According to r²SCAN on HSE06 geometries, Ca on Hf's site next to interstitial H in monoclinic HfO2 (P21/c) (charge 0, spin 1/2, about C1 symmetry, nucleus: Hf with 7 O at 2.05 to 2.28 Å, 2.12 Å from the atom with the most spin) (remark: this charge is never the stable one; the isotropic part lacks core polarization) has an isotropic hyperfine coupling constant of ¹⁷⁷Hf of -16.3 MHz and a ¹⁷⁷Hf anisotropic hyperfine parameter b (A∥ = a + 2b) of -0.56 MHz.
At the HSE06 level, Bi on Si's site next to Zn on Si's site in diamond cubic Si (Fd-3m) (charge 0, spin 1/2, about Cs symmetry, nucleus: Si with 4 Si at 2.35 to 2.36 Å, 6.05 Å from the atom with the most spin, mean of 2 alike) (remark: probably depends on the cell's size; the isotropic part lacks core polarization) shows an isotropic hyperfine interaction with the ²⁹Si nucleus of -6.24 MHz and a silicon-29 dipolar hyperfine coupling constant (A∥ − A_iso)/2 of -3.91 MHz.
According to r2SCAN, an O atom (bonded to 2 Ga and 2 Zn; 3.29 Å from the defect) at an O vacancy holding one H (charge +1; as H on metal; the missing O was bonded to 2 Ga and 1 Zn; nearest metals Zn at 1.9 Å, Ga at 2.0 Å, Ga at 2.4 Å, Zn at 3.2 Å and Ga at 3.3 Å) in amorphous GaZnO_x (Ga/Zn = 1/2) (remark: such values missed their lab check; a learned potential made the glass; the sign means little, as η is near 1) has a NQCC C_Q for ¹⁷O of 1.91 MHz and a η (EFG) of 0.95.
According to rev-vdW-DF2, Ni-terminated δ-Ni2Si(100) with subsurface interstitial S (a, b, c labelled so that b < a < c, 1.9 S atoms per square nanometre, most stable site no deeper than 2.15 Å) (remark: a host atom moved far off its site) has a Δz of S from the topmost clean-surface atoms (positive outward) of -1.53 Å, a shortest d(S–Ni) of 2.20 Å, a shortest d(S–Si) of 2.36 Å and a net Bader charge of S of -0.69 e.
According to rev-vdW-DF2, an ordered monolayer of the thiol C8H18S (R-SH → RS* + ½ H2, R = octyl) on bare tetragonal W2N(001), of the β-Mo2N type (3.64 molecules per square nanometre, with 2 in the computational cell) (remark: not checked against measurements) has a bare-substrate work function of 4.23 eV.
According to HSE06, a Si substitutional on Y (Si_{Y}) in cubic yttrium sesquioxide (#206) (charge +2, spin 1/2, on the Y site with 6 O at a mean 2.28 Å, about C1 symmetry, nucleus: Y with 6 O at 2.19 to 2.43 Å, 2.31 Å from the atom with the most spin) has a net spin within the atom's Voronoi cell of -0.006 electrons, a s-projected spin magnetization within the atom's PAW sphere of -0.001 electrons, a net p-electron spin within the atom's projector augmented-wave sphere of -0.004 electrons, a d-projected spin magnetization within the atom's PAW sphere of -0.007 electrons and an atomic f spin population ρ_f (PAW sphere) of 0.001 electrons.
According to r²SCAN + Landauer transport, Mg substituting for Al at the (211) twin boundary in θ-CuAl2 (2.71 solute atoms per nm²) (remark: this method missed its lab check on pure metals' clean boundaries; may include another fault beside the boundary; may not be converged) has a change in specific resistance relative to the clean grain boundary of 0.121 fΩ m², a RA of 1.03 fΩ m², a mean electron reflection probability of 49.6 % and a Landauer conductance per unit area of 0.4793 ×10¹⁵ S/m².
At the harmonic transition-state theory on r²SCAN+rVV10//rev-vdW-DF2 level, the reaction Rh(C2H4)2(acac)* → Rh(CH3C(O)CHC(CH2)O)(C2H4)2* + H* on Rh(111) precovered with 10.2 O per nm² (1.57 nm² cell, acac: acetylacetonate) (remark: the same calculation in rev-vdW-DF2 missed its lab check on clean surfaces' barriers; the energy of spin polarization is rev-vdW-DF2's; any barrier to entering the layer is left out; the slab's lower magnetic state isn't used; may be too fast, as any rise to the separated fragments isn't counted) shows a base-10 logarithm of the reaction probability per incident gas molecule at 300 °C, if not blocked by the layer of -0.2.
At the RPBE//rev-vdW-DF2 level, the reaction OC(O)CHC(O)O* → OC(O)CHCO* + O* on Pt(111) (remark: not checked against measurements) shows a reaction energy relative to isolated adsorbed species, without coadsorbate interactions of -0.07 eV.
According to PBEsol on HSE06 geometries, the Ca-La pair (Ca_{Al}–La_{Al}) in sapphire (aluminum(III) oxide) (charge 0, spin 1/2, about C1 symmetry, nucleus: Al with 6 O at 1.86 to 1.99 Å, 1.86 Å from the atom with the most spin) (remark: the isotropic part lacks core polarization) has a ²⁷Al isotropic hyperfine coupling constant of -9.38 MHz and a ²⁷Al anisotropic hyperfine constant b (A∥ = a + 2b) of 0.58 MHz.
At the r2SCAN level, polar o-HfO2 with 6.25% of the cations replaced by La, placed by filling adjacent cation planes normal to its b axis in turn, and 1.56% of the O sites vacant for compensation (0 GPa, relaxed Hf30La2O63 supercell, single domain, 1-axis on the long axis, 3-axis on the polarization vector as defined from cubic fluorite) (remark: not checked against measurements) shows an elastic modulus C44 of 91 GPa, an elastic modulus C55 of 78 GPa and an elastic modulus C66 of 116 GPa.
According to PBEsol on rescaled r²SCAN geometries, a free-standing (111) nanofilm (thickness 1.78 nm) of osmium monosilicide (#221) (21 atomic layers thick, Si-terminated top and bottom, current in the [10-1] direction at 300 K) (remark: not checked against measurements) has a width-normalized ballistic conductance at ΔE_F = -0.2 eV of 13.2 G₀/nm, a width-normalized ballistic conductance at ΔE_F = -0.1 eV of 12.9 G₀/nm, a width-normalized ballistic conductance at ΔE_F = +0.1 eV of 9.49 G₀/nm and a width-normalized ballistic conductance at ΔE_F = +0.2 eV of 8.68 G₀/nm.